PBE+D3(BJ) predicts that a two-dimensional structure of ordered Zr0.5Ti0.5Se2 (space group P2/m) (4-layer-thick film) has a mean nearest-neighbour distance of 2.585 Å, a thickness t measured between outermost atomic centres of 21.11 Å and an average spacing between adjacent layers of 5.964 Å.

DFT (PBEsol) predicts that a MgAgN(010) slab (space group Pnma) (3.6 Å thick layer) has a mean nearest-neighbour distance of 2.112 Å, a geometric slab thickness excluding atomic radii of 2.691 Å and a minimum interatomic distance of 2.041 Å.

DFT (PBEsol) predicts that a BaZnF4(110) slab (space group Cmc2_1) (4.0 Å thick layer) has a mean nearest-neighbour distance of 2.040 Å, a geometric slab thickness excluding atomic radii of 3.310 Å and a minimum interatomic distance of 1.900 Å.

DFT (PBEsol) predicts that a TiTaC2(11-20) slab (space group R-3m) (4.6 Å thick layer) has a mean nearest-neighbour distance of 2.129 Å, a geometric slab thickness excluding atomic radii of 3.119 Å and a minimum interatomic distance of 2.075 Å.

DFT (PBE) predicts that a thin (100)-oriented layer of ordered W0.5Mo0.5Si2 (~8 Å thick ({001} of the parent tetragonal lattice), outermost Si replaced by Ge) has a mean nearest-neighbour distance of 2.623 Å, a thickness t measured between outermost atomic centres of 6.780 Å and a substituent–host NN distance in the slab of 2.703 Å.

DFT (PBE) gives a CeFeCoP2(100) slab (space group I-4m2) (5.6 Å thick layer) (remark: doubtful) a mean nearest-neighbour distance of 2.296 Å, a geometric slab thickness excluding atomic radii of 4.213 Å and a minimum interatomic distance of 2.103 Å.

r2SCAN meta-GGA gives the (110) surface of ZnO (space group F-43m) (11.3 Å film) a mean nearest-neighbour distance of 1.934 Å, a geometric slab thickness excluding atomic radii of 9.671 Å and a minimum interatomic distance of 1.857 Å.

DFT (PBEsol) predicts that a FeCoNi2(110) slab (space group Pmmm) (6.0 Å thick layer) has a mean nearest-neighbour distance of 2.421 Å, a geometric slab thickness excluding atomic radii of 4.028 Å and a minimum interatomic distance of 2.410 Å.

DFT (PBE) predicts that a CuO(101) slab (space group P4_2/mmc) (7.7 Å thick layer) has a mean nearest-neighbour distance of 1.880 Å, a geometric slab thickness excluding atomic radii of 6.203 Å and a minimum interatomic distance of 1.842 Å.

DFT (PBEsol) gives a NbP(110) slab (space group I4_1md) (8.2 Å thick layer) a mean nearest-neighbour distance of 2.461 Å, a geometric slab thickness excluding atomic radii of 7.149 Å and a minimum interatomic distance of 2.380 Å.

DFT (PBE) gives a thin (10-10)-oriented layer of CdSe (~8 Å thick, outermost Se replaced by Te) a mean nearest-neighbour distance of 2.691 Å, a thickness t measured between outermost atomic centres of 6.240 Å and a substituent–host NN distance in the slab of 2.726 Å.

DFT (PBEsol) predicts that a CdAl4(10-11) slab (space group R-3m) (7.5 Å thick layer) has a mean nearest-neighbour distance of 2.729 Å, a geometric slab thickness excluding atomic radii of 6.118 Å and a minimum interatomic distance of 2.684 Å.

DFT (PBEsol) predicts that the (101) surface of LiMgN (space group P42/mmc) (11.5 Å film) has a mean nearest-neighbour distance of 2.088 Å, a geometric slab thickness excluding atomic radii of 10.09 Å and a minimum interatomic distance of 2.044 Å.

DFT (PBEsol) gives an orthorhombic LaLuO3(001) slab (5.8 Å thick layer) a mean nearest-neighbour distance of 2.171 Å, a geometric slab thickness excluding atomic radii of 4.460 Å and a minimum interatomic distance of 2.097 Å.

PBE+D3(BJ) predicts that a two-dimensional structure of Li4OI2 (space group I4/mmm) (2-layer-thick film) has a mean nearest-neighbour distance of 2.185 Å, a thickness t measured between outermost atomic centres of 12.31 Å and an average spacing between adjacent layers of 7.575 Å.

DFT (PBE) predicts that a Co2NiSi6(11-20) slab (space group P-3m1) (3.8 Å thick layer) has a mean nearest-neighbour distance of 2.298 Å, a geometric slab thickness excluding atomic radii of 2.114 Å and a minimum interatomic distance of 2.279 Å.

DFT (PBEsol) predicts that a WGeSi(110) slab (space group I4mm) (6.9 Å thick layer) has a mean nearest-neighbour distance of 2.541 Å, a geometric slab thickness excluding atomic radii of 5.014 Å and a minimum interatomic distance of 2.484 Å.

DFT (PBEsol) gives a two-dimensional structure of MgSn4GeO6 a mean nearest-neighbour distance of 2.078 Å, a thickness t measured between outermost atomic centres of 2.475 Å, a unit-cell parameter a of 5.347 Å, a length of lattice vector b of 15.98 Å, a mean separation ⟨d⟩ between tin and its 4 closest neighbors of 2.227 Å and a mean separation ⟨d⟩ between germanium and its 4 closest neighbors of 2.086 Å.

DFT (PBEsol) gives a GeSe2(110) slab (space group Pa-3) (4.8 Å thick layer) a mean nearest-neighbour distance of 2.407 Å, a geometric slab thickness excluding atomic radii of 4.125 Å and a minimum interatomic distance of 2.359 Å.

DFT (PBE) gives a (100) film of Y2AlSnGe2 (about 10 Å thick (on the ordered crystal's own axes), with Sc for the outermost Y) a mean nearest-neighbour distance of 2.800 Å, a thickness t measured between outermost atomic centres of 8.509 Å and a substituent–host NN distance in the slab of 2.717 Å.

DFT (PBEsol) gives the (10-10) surface of Ti2CO (space group R-3m) (5.2 Å film) a mean nearest-neighbour distance of 1.953 Å, a geometric slab thickness excluding atomic radii of 4.258 Å and a minimum interatomic distance of 1.912 Å.

DFT (PBEsol) predicts that a TiVO4(100) slab (space group P-42_1m) (6.8 Å thick layer) has a mean nearest-neighbour distance of 1.823 Å, a geometric slab thickness excluding atomic radii of 6.464 Å and a minimum interatomic distance of 1.746 Å.

r2SCAN meta-GGA gives a MgPbS2(010) slab (space group Pmmn) (14.2 Å thick layer) a mean nearest-neighbour distance of 2.655 Å, a geometric slab thickness excluding atomic radii of 11.46 Å and a minimum interatomic distance of 2.581 Å.

PBE+D3(BJ) predicts that a sheet of InTe (space group P63/mmc) (2 layers) has a mean nearest-neighbour distance of 2.824 Å, a thickness t measured between outermost atomic centres of 14.39 Å and an average spacing between adjacent layers of 8.793 Å.